First-principles data

| Crystal | Space group | Method | Remark | ΔH_mix relative to AgCuIn2S4 (I-42m) and AgCuIn2Te4 (I-42m) [meV per atom] |
|---|---|---|---|---|
| monoclinic AgCuIn2TeS3 | Cm | r2SCANh | doubtful: it includes the strain energy of another functional's geometry | 22.90 |